Calculated properties

HSE06 hybrid DFT gives a Be_B-Si_As pair in cubic BAs (remark: shallow levels aren't counted) a maximum stable charge of 0 e and a min. stable charge state of -2 e.
HSE06 hybrid DFT predicts that an As_Si-Zn_Si pair in Si (remark: shallow levels aren't counted) has a maximum stable charge of 1 e and a min. stable charge state of -1 e.